DFT-r2SCAN run on BaPdIn (P-62m) finished: formation energy = -0.64 eV per atom
DFT (LDA) run on calcium silver germanide (CaAgGe2) (P21/m, no. 11) finished: formation energy = -0.41 eV per atom
DFT-HSE06 run on CoCl3 (cobaltic chloride) (R-3, no. 148), 2D slab, 1-layer-thick film (remark: doubtful: it includes the strain energy of another functional's geometry) finished: formation energy = -0.83 eV per atom
SevenNet-l3i5 (machine-learned potential) run on barium strontium zirconium oxide (BaSr5ZrO8) (Immm, no. 71) finished: formation energy = -2.84 eV per atom
DFT-r2SCAN run on BaMgAuGa2 (Imm2) finished: formation energy = -0.56 eV per atom
r²SCAN+D3(BJ) run on HfCl4 (P2/c) finished: formation energy = -2.16 eV per atom [observed: formation enthalpy = -991 kJ/mol, or -2.05 eV/atom]
DFT-r2SCAN run on zirconium tantalum tin selenide (ZrTaSn2Se8) (P2/m, no. 10) (remark: doubtful: it includes the strain energy of another functional's geometry) finished: formation energy = -0.80 eV per atom
r²SCAN+D3(BJ) run on Sn3S4Se2 (C2/m, no. 12) finished: formation energy = -0.53 eV per atom
r²SCAN+SOC run on AcTlSe2 (R-3m) (remark: doubtful: it includes the strain energy of another functional's geometry) finished: formation energy = -1.62 eV per atom
DFT-r2SCAN run on Sr8TeSe5 (C2/m, no. 12) finished: formation energy = -1.94 eV per atom
PET-OMat-S (machine-learned potential) run on Ru2Ni3Pt5Pd2 (Imm2) finished: formation energy = -0.01 eV per atom
MACE-MPA-0 (machine-learned potential) run on Hf2AlGa5 (Cmmm) finished: formation energy = -0.38 eV per atom
DFT-HSE06 run on rubidium actinium osmium oxide (Rb2AcOsO6) (Fm-3m, no. 225) (remark: doubtful: it includes the strain energy of another functional's geometry) finished: formation energy = -1.75 eV per atom
optPBE-vdW run on potassium lutetium oxide (KLuO2) (P63/mmc, no. 194) (remark: doubtful: it includes the strain energy of another functional's geometry) finished: formation energy = -3.00 eV per atom
DFT-HSE06 run on intermetallic ZrNiAuAl (P-3m1, no. 164) (remark: doubtful: it includes the strain energy of another functional's geometry) finished: formation energy = -0.65 eV per atom
BEEF-vdW run on thallium manganese tin chloride (Tl2MnSnCl6) (R-3, no. 148) (remark: not the ground state; doubtful: it includes the strain energy of another functional's geometry) finished: formation energy = -1.20 eV per atom
MACE-MPA-0 (machine-learned potential) run on palladium gold antimonide (PdAuSb2) (P-3m1, no. 164) finished: formation energy = -0.26 eV per atom
DFT (LDA) run on lutetium tin chloride (Lu2SnCl2) (P-3m1, no. 164), 2D slab, 1-layer-thick film finished: formation energy = -1.49 eV per atom
LAK run on lead tin selenide (PbSn4Se5) (C2/m, no. 12) (remark: doubtful: it includes the strain energy of another functional's geometry) finished: formation energy = -0.37 eV per atom
DFT (LDA) run on lanthanum lead oxide (La2PbO5) (Pbam, no. 55) (remark: doubtful: it includes the strain energy of another functional's geometry) finished: formation energy = -2.87 eV per atom
DFT-PBEsol run on intermetallic MoNi2 (Cmcm, no. 63) finished: formation energy = -0.11 eV per atom
MACE-MPA-0 (machine-learned potential) run on intermetallic Sr7CaMg2Zn6 (Fmm2, no. 42) finished: formation energy = -0.14 eV per atom
DFT-PBEsol run on LaB2C6 (P6/mmm, no. 191) finished: formation energy = -0.21 eV per atom
rev-vdW-DF2 run on Ca3RhCu (Pmmn) (remark: doubtful: it includes the strain energy of another functional's geometry) finished: formation energy = -0.24 eV per atom
DFT-r2SCAN run on ZrO (C2/m) finished: formation energy = -2.75 eV per atom
r²SCAN+rVV10 run on intermetallic ScZrRuCo (F-43m, no. 216) finished: formation energy = -0.49 eV per atom
rev-vdW-DF2 run on intermetallic Ti4W (P21/m, no. 11) (remark: doubtful: it includes the strain energy of another functional's geometry) finished: formation energy = 0.05 eV per atom
DFT-HSE06 run on intermetallic WNi2 (P6/mmm, no. 191) (remark: doubtful: it includes the strain energy of another functional's geometry) finished: formation energy = 0.14 eV per atom
PBEsol+D3 run on As2Se3 (C2/m), sheet, 1 layer (remark: doubtful: it includes the strain energy of another functional's geometry) finished: formation energy = 0.00 eV per atom
DFT (LDA) run on rubidium thallium indium iodide (RbTlIn2I4) (P2/m, no. 10) (remark: doubtful: it includes the strain energy of another functional's geometry) finished: formation energy = -0.94 eV per atom
r²SCAN+SOC run on intermetallic Pt7Sn3 (C2/m, no. 12) finished: formation energy = -0.31 eV per atom
DFT-r2SCAN run on ScAuCuGa (F-43m) finished: formation energy = -0.51 eV per atom